Task: estimate the r2SCAN+rVV10 result for Sn$_2$As (P$\bar{3}$m1, #164).
Answer: plasma frequency ω$_p$ along a 8.31 eV, intraband plasma frequency for b-axis polarisation 8.31 eV, plasma frequency for light polarized along c 9.21 eV and ω$_p$ (maximum over directions) 9.21 eV

Q: What does r2SCAN+rVV10 give for Ba$_4$Pt (Cmmm, #65)?
A: The plasma frequency ω$_p$ along a is 1.81 eV, the intraband plasma frequency for b-axis polarisation is 2.14 eV, the plasma frequency for light polarized along c is 2.21 eV and the ω$_p$ (maximum over directions) is 2.21 eV.

Task: estimate the r2SCAN+rVV10 result for Ba2HfTaO6 (Fm-3m).
Answer: plasma frequency ω$_p$ along a 3.62 eV, intraband plasma frequency for b-axis polarisation 3.62 eV, plasma frequency for light polarized along c 3.62 eV and ω$_p$ (maximum over directions) 3.62 eV

Task: estimate the r2SCAN+rVV10 result for TlTe (Fm-3m).
Answer: plasma frequency ω$_p$ along a 6.42 eV, intraband plasma frequency for b-axis polarisation 6.42 eV, plasma frequency for light polarized along c 6.42 eV and ω$_p$ (maximum over directions) 6.42 eV

Task: estimate the r2SCAN result for LiNdTe$_5$Se (Pmmn, #59).
Answer: plasma frequency ω$_p$ along a 8.58 eV, intraband plasma frequency for b-axis polarisation 8.91 eV, plasma frequency for light polarized along c 0.09 eV and average in-plane plasma frequency (r2SCAN) 8.75 eV

Q: What does r2SCAN+rVV10 give for B2 PdIn?
A: The plasma frequency ω$_p$ along a is 8.07 eV, the intraband plasma frequency for b-axis polarisation is 8.07 eV, the plasma frequency for light polarized along c is 8.07 eV and the ω$_p$ (maximum over directions) is 8.07 eV.

Task: estimate the r2SCAN+rVV10 result for Cu$_3$Sn$_2$Sb (P6$_3$/mmc, #194).
Answer: plasma frequency ω$_p$ along a 7.79 eV, intraband plasma frequency for b-axis polarisation 7.79 eV, plasma frequency for light polarized along c 6.67 eV and ω$_p$ (maximum over directions) 7.79 eV

Task: estimate the r2SCAN result for CsHf2Zr4As3Te6 (C2/m).
Answer: plasma frequency ω$_p$ along a 3.73 eV, intraband plasma frequency for b-axis polarisation 3.66 eV, plasma frequency for light polarized along c 0.21 eV and ω$_p$,mid/ω$_p$,min 12.2